DFT results

GGA-PBEsol gives K5Ba2Sb3 (I4/mmm, tetragonal) a theoretical band gap of 0.57 eV.
GGA-PBEsol gives the (010) surface of orthorhombic PtSi (Pnma) (7.2 Å film) a surface energy per unit area of 1.72 J/m².
GGA-PBEsol predicts that O substituting for P in B3P2N (Cmc21) (1 in 16) has a total spin moment per cell of 1 μ_B and a maximum atom-resolved spin moment of 0.129 μ_B.
LDA predicts that a neutral Te vacancy (site 2 of 2) in Mo2SSeTe2 (P3m1) (24-atom cell) (remark: doubtful) has a total spin moment per cell of 0.128 μ_B and a maximum atom-resolved spin moment of 0.037 μ_B.
PBE+D3(BJ) gives W2SSe3 (Pmc21) an atomic volume of 19.3 Å^3/atom.
GGA-PBE gives Ba2HfZrSO5 (Imma, orthorhombic) a theoretical band gap of 2.48 eV.
GGA-PBE predicts that the (001) surface plane of TiRuSi (Pnma, orthorhombic) (14.5 Å film) has a vacuum work function of 3.60 eV.
rVV10 predicts that a Br_{S} center in PdSeS (P2_1/c, monoclinic) (1 in 8) has a substitutional energy of 0.48 eV.